Ni2RhSn (space group P4/mmm, #123) by optB88-vdW -> density of states N(E) averaged over approximately EF ± 0.2 eV 1.074 states/eV per atom, ⟨vF⟩ 2.118 10⁵ m/s, spin polarisation of the electronic states near the Fermi level -22.62 %, maximum local spin moment 0.224 μ_B
OSc4 (space group Pm-3m, #221) by r²SCAN -> density of states N(E) averaged over approximately EF ± 0.2 eV 1.748 states/eV per atom
AlAu2Zr (space group P63/mmc, #194) by WC+SOC -> density of states N(E) averaged over approximately EF ± 0.2 eV 0.535 states/eV per atom
B2Ta (space group Pmmn, #59), at the lattice parameters of WB2 by WC -> density of states N(E) averaged over approximately EF ± 0.2 eV 0.494 states/eV per atom
HfIr7 (space group Fm-3m, #225) by rev-vdW-DF2 -> density of states N(E) averaged over approximately EF ± 0.2 eV 0.736 states/eV per atom
BaAuInGe2 (space group I4mm), on the lattice of BaAuAlGe2 by GGA-PBEsol -> density of states N(E) averaged over approximately EF ± 0.2 eV 0.331 states/eV per atom, Drude ħω_p (rms average over x, y and z) 5.441 eV, ħω_p,ab 5.979 eV, c-axis Drude plasma frequency 4.160 eV, bulk resistivity × MFP, directional mean 15.86 10⁻¹⁶ Ω m², in-plane ρ0 × λ (⊥ c) 13.45 10⁻¹⁶ Ω m²
Ba2Cu3S5 (space group Cmmm, #65) by optB86b-vdW -> density of states N(E) averaged over approximately EF ± 0.2 eV 0.329 states/eV per atom
B19 TiAu (space group Pmma), +1.5% biaxial strain in the (001) plane by HSE (remark: doubtful: the average over energy may be far from the value at the Fermi level itself, and can even change the other way) -> density of states N(E) averaged over approximately EF ± 0.2 eV 0.498 states/eV per atom
Co2P2Zr (space group P-3m1, #164) by GGA-PBEsol -> density of states N(E) averaged over approximately EF ± 0.2 eV 0.831 states/eV per atom, GH 87.61 GPa, VRH Young's modulus 228.2 GPa, C11 298.1 GPa, C12 138.6 GPa, C13 139.7 GPa
MoRu5 (space group P-62m, #189) by WC -> density of states N(E) averaged over approximately EF ± 0.2 eV 0.789 states/eV per atom
TiAl (space group P4/mmm), on the lattice of MnAl by HSE -> density of states N(E) averaged over approximately EF ± 0.2 eV 0.548 states/eV per atom, ⟨vF⟩ 5.183 10⁵ m/s
AlGaNiPd (space group P4mm, #99) by HSE -> density of states N(E) averaged over approximately EF ± 0.2 eV 0.274 states/eV per atom, ⟨vF⟩ 10.00 10⁵ m/s, GH 55.57 GPa, VRH Young's modulus 149.9 GPa, C11 209.2 GPa, C12 139.8 GPa
GaInTe (space group P3m1, #156), ε_[0001] = -2%, uniaxial by r²SCAN -> density of states N(E) averaged over approximately EF ± 0.2 eV 0.289 states/eV per atom, ⟨vF⟩ 7.740 10⁵ m/s, E_strained − E_unstrained 1.052 meV atom⁻¹, uniaxial stress σ (positive in tension) -0.453 GPa
CY2 (space group P63/mmc, #194) by r2SCAN+SOC -> density of states N(E) averaged over approximately EF ± 0.2 eV 0.775 states/eV per atom, structural energy difference relative to the R-3m form 33.31 meV atom⁻¹
Ta2TiW (space group Fm-3m, #225), at the lattice parameters of Ta2WCu by rMS-RPBEl -> density of states N(E) averaged over approximately EF ± 0.2 eV 1.335 states/eV per atom, ⟨vF⟩ 5.013 10⁵ m/s
PdTe (space group R-3m, #166) by r2SCAN+SOC -> density of states N(E) averaged over approximately EF ± 0.2 eV 0.495 states/eV per atom, ⟨vF⟩ 7.665 10⁵ m/s
CuIrRuTi (space group Pmmm, #47) by GGA-PBEsol -> density of states N(E) averaged over approximately EF ± 0.2 eV 0.992 states/eV per atom, ⟨vF⟩ 3.128 10⁵ m/s, GH 111.1 GPa, VRH Young's modulus 290.7 GPa, Drude ħω_p (rms average over x, y and z) 5.338 eV, bulk resistivity × MFP, directional mean 7.495 10⁻¹⁶ Ω m²
CoMo4Nb (space group Cmm2, #35), biaxial ε∥ = +2.4%, (001) plane by r²SCAN -> density of states N(E) averaged over approximately EF ± 0.2 eV 0.738 states/eV per atom, E_strained − E_unstrained 19.74 meV atom⁻¹, average in-plane stress (σxx + σyy)/2 (tensile > 0) 8.240 GPa
AgMg4Sc (space group P4/mmm, #123) by r²SCAN -> density of states N(E) averaged over approximately EF ± 0.2 eV 0.611 states/eV per atom
LiSSbSe (space group Pm, #6), at the lattice parameters of LiSeAsS by vdW-DF2 -> density of states N(E) averaged over approximately EF ± 0.2 eV 0.016 states/eV per atom
AlCuRu (space group P-3m1, #164) by HSE -> density of states N(E) averaged over approximately EF ± 0.2 eV 0.438 states/eV per atom
Cu2GeSTe2 (space group Imm2, #44), ε_[001] = -1.5%, uniaxial by HSE -> density of states N(E) averaged over approximately EF ± 0.2 eV 0.131 states/eV per atom, E_strained − E_unstrained 0.658 meV atom⁻¹, uniaxial stress σ (positive in tension) -0.540 GPa
AlLa2Y (space group I-4m2) by WC (remark: doubtful: the average over energy may be far from the value at the Fermi level itself, and can even change the other way) -> density of states N(E) averaged over approximately EF ± 0.2 eV 1.431 states/eV per atom
TiB (space group Cmcm) by WC -> density of states N(E) averaged over approximately EF ± 0.2 eV 0.543 states/eV per atom, ⟨vF⟩ 3.681 10⁵ m/s
CdZr5 (space group P4/mmm, #123) by MS-PBEl -> density of states N(E) averaged over approximately EF ± 0.2 eV 1.149 states/eV per atom
AlNb (space group P63/mmc, #194) by LDA -> density of states N(E) averaged over approximately EF ± 0.2 eV 0.721 states/eV per atom, ⟨vF⟩ 4.695 10⁵ m/s
CMo2Si (space group P63/mmc, #194), at the lattice parameters of Ti2CSi by GGA-PBEsol -> density of states N(E) averaged over approximately EF ± 0.2 eV 0.622 states/eV per atom
InMg3Ni2Rh2 (space group Fmmm, #69), (100)-plane biaxial strain: +3%, cell clamped out of plane by GGA-PBEsol -> density of states N(E) averaged over approximately EF ± 0.2 eV 0.281 states/eV per atom, E_strained − E_unstrained 21.11 meV atom⁻¹, average in-plane stress (σxx + σyy)/2 (tensile > 0) 7.278 GPa
GaHfTiZn (space group I-4m2, #119) by HSE -> density of states N(E) averaged over approximately EF ± 0.2 eV 0.583 states/eV per atom, ⟨vF⟩ 3.938 10⁵ m/s, GH 49.19 GPa, VRH Young's modulus 129.4 GPa, C11 192.0 GPa, C12 70.26 GPa
Mn2CoGe (space group F-43m), -3% biaxial strain in the (001) plane by GGA-PBEsol (remark: doubtful: the cell isn't fully relaxed) -> density of states N(E) averaged over approximately EF ± 0.2 eV 0.884 states/eV per atom, ⟨vF⟩ 1.306 10⁵ m/s, spin polarisation of the electronic states near the Fermi level 49.34 %, maximum local spin moment 2.562 μ_B, E_strained − E_unstrained 19.35 meV atom⁻¹, average in-plane stress (σxx + σyy)/2 (tensile > 0) 0.601 GPa
B2 AlCo (space group Pm-3m, #221), biaxial ε∥ = +2%, (111) plane by AM05 -> density of states N(E) averaged over approximately EF ± 0.2 eV 0.530 states/eV per atom, ⟨vF⟩ 2.969 10⁵ m/s, E_strained − E_unstrained 12.09 meV atom⁻¹, average in-plane stress (σxx + σyy)/2 (tensile > 0) 8.365 GPa
Al3Ir2Rh (space group Cmmm, #65) by TPSS (remark: doubtful: the average over energy may be far from the value at the Fermi level itself, and can even change the other way) -> density of states N(E) averaged over approximately EF ± 0.2 eV 0.320 states/eV per atom